With r2SCAN, we obtain for tetragonal Rh4SrSi3 (P4/mmm, no. 123) a small-sphere absorption in water over the 400–700 nm range of 18 μm²/μm³ and a small-sphere absorption in water over the 700–1350 nm range of 6.7 μm²/μm³.